DFT results

## clean (110) facet of Mo, reaction C2H3O* + H2 → C2H4O + H* at a full inhibitor layer of acetic acid (bound by AcOH → C2H3O* + O* + ½ H2; 3.9 per nm²), surface cell area 1.54 nm²
rev-vdW-DF2//r2SCAN+rVV10 results
remark: r2SCAN+rVV10 missed its lab check on layers' densities and losses
activation barrier from the adsorbed state: 0.36 eV
E<sub>TS</sub> relative to the separated reactants: 0.28 eV
reaction energy with the products still adsorbed, referenced to the separated reactants: -0.36 eV
reaction energy from the separated reactants to the separated products: 0.94 eV
energy of the separated products relative to the separated reactants, with surface annealing: 0.81 eV
product desorption energy: 1.30 eV

## cyclo[CH<sub>2</sub>CH<sub>2</sub>CH<sub>2</sub>CH<sub>2</sub>CH<sub>2</sub>CH<sub>2</sub>CH<sub>2</sub>CH]* → cyclo[CH<sub>2</sub>CH<sub>2</sub>CH<sub>2</sub>CH<sub>2</sub>CH<sub>2</sub>CH<sub>2</sub>CHCH]* + H* on Si-terminated IrSi(011) (b < a < c)
rev-vdW-DF2 results
remark: not checked against measurements
ΔE<sub>rxn</sub> (species adsorbed separately): 0.28 eV

## hcp-Ru asymmetric 70° (10 -6 -4 1)/(8 -6 -2 -9) grain boundary with O impurities, lowest configuration found in the search, areal density 7.94 solute atoms/nm²
RPBE results
remark: not checked against measurements; the solute changed the boundary's structure
average segregation energy per solute atom, referenced to the solute's most stable site in bulk Ru (negative = bound): -2.58 eV

## H-terminated Si(001)-(2×1), band of the bend of SiH bonded to Ge and two Si (2 modes per cell) at the reacting site after the step H* + H* → H2(g) (with one atom from each of two neighbouring top atoms that aren't dimerised (SiH-H and GeH-H); each site atom also has an outer H), 2.4 nm² surface cell
r2SCAN+rVV10 results
remark: the product may have lower forms
mean harmonic wavenumber weighted by IR intensity: 620 cm⁻¹
harmonic band position after H → D exchange: 460 cm⁻¹

## an isolated pair of neutral Ar and Xe atoms, lowest electronic state found, head-on collision, by centre-of-mass energy
scalar-relativistic ωB97M-V results
remark: the same calculation in r2SCAN missed its lab check on noble gases' repulsion below 80 eV
r<sub>min</sub> at 1 eV: 2.704 angstrom
r<sub>min</sub> at 3 eV: 2.367 angstrom
r<sub>min</sub> at 10 eV: 1.962 angstrom
r<sub>min</sub> at 30 eV: 1.567 angstrom
r<sub>min</sub> at 100 eV: 1.188 angstrom
r<sub>min</sub> at 300 eV: 0.874 angstrom

## C15 TaV<sub>2</sub> (#227), crystal structure from r2SCAN
LAK results
mean Fermi velocity v<sub>F</sub>: 2.05 ×10⁵ m/s

## a-Ga-Zn-O (cation ratio Ga:Zn = 2:1), Ga atom (bonded to 5 O; to 4 O without the defect; 3.84 Å from the defect) at interstitial H (charge -1; as H on metal; nearest metals Ga at 1.6 Å, Ga at 1.9 Å, Ga at 2.6 Å, Zn at 2.7 Å and Zn at 3.2 Å)
DFT-r2SCAN results
remark: such values missed their lab check; a learned potential made the glass; usually not the lowest form at this charge
quadrupole interaction constant C_Q of the ⁷¹Ga nucleus: -10.6 MHz
electric field gradient asymmetry parameter: 0.87

## single W adatom on a MoSe<sub>2</sub> monolayer, without surface reaction
HSE06+D3(BJ)//r2SCAN+rVV10 results
remark: the same calculation in r2SCAN+rVV10 missed its lab check; rests on an intact structure that is metastable against reacting with the surface
energy required to remove the adatom from the surface to vacuum as a free atom: 1.78 eV

## OH⁻ formation from gaseous SiCl(OH)<sub>2</sub> by electron-induced ion-pair dissociation, leaving SiCl(OH)⁺
r2SCAN-D4//ωB97X-D3(BJ) results
remark: not checked against measurements
thermodynamic threshold (T = 0 K): 11.15 eV

## a 4-atom Al cluster on monolayer WS2, unreacted with the surface
HSE06+D3(BJ)//r2SCAN+rVV10 results
remark: the same calculation in r2SCAN+rVV10 missed its lab check
energy of the heaped or upright form less the flat-lying form: 0.73 eV

## gas-phase dissociative ionization e⁻ + IrCp2 → IrCp⁺ + Cp + 2 e⁻
ωB97M-V//ωB97X-D3(BJ) results
remark: not checked against measurements
thermodynamic threshold (T = 0 K): 10.97 eV

## O_i in a-In-Ga-Zn-O (In:Ga:Zn = 4:1:1), at a site where it rests at charge 0 as a peroxide ion, with O bonded to In at 2.12 Å, In at 2.29 Å, and O bonded to Ga at 2.07 Å, In at 2.17 Å, In at 2.49 Å, Fermi level at the conduction band minimum, against ½O2
DD-PBE0 results
remark: a learned potential made the glass; not checked against measurements, and a related check on crystals missed; one site in one model
formation energy in charge state 0: 0.72 eV

## MeOH adsorbed on hydroxylated β-Ga2O3(010), with 5.8 terminal OH and 5.8 bridging OH per nm², molecularly adsorbed at 0.73 per nm²
HSE06-D3//r2SCAN+rVV10 results
remark: not checked against measurements
energy of adsorption, negative when adsorption is favorable: -0.91 eV

## amorphous In-Ga-Zn-O (In:Ga:Zn = 2:2:1), O atom (bonded to 1 In, 1 Ga and 2 Zn at 1.87 to 2.21 Å), melt-quench model no. 1, without defects
LAK on r2SCAN geometries results
remark: such values missed their lab check; a learned potential made the glass
¹⁷O quadrupolar coupling constant C_Q: 3.22 MHz

## F(ads) on bare W(110), atomic adsorption, coverage of 0.88 nm⁻²
vdW-DF2 results
shortest bond from adsorbate F to surface W: 2.19 angstrom

## interstitial Ta in amorphous W<sub>4</sub>N, largest-void insertion with ionic relaxation, mean of the per-site values
RPBE on r2SCAN geometries results
remark: not checked against measurements; a learned potential made the glass
E<sub>sol</sub> vs. bulk Ta: 0.37 eV